formula  symmetry  case  functional  remark  result
(100)-oriented AlBaInPd<sub>2</sub> surface  P4/nmm  6.8 Å thin film  r²SCAN  -  calculated bandgap 0.00 eV
germanous oxide  -  Al<sub>Ge</sub> in a sheet, doped with 25% aluminum  GGA-PBEsol  doubtful  E<sub>vac</sub> − E<sub>VBM</sub> 3.79 eV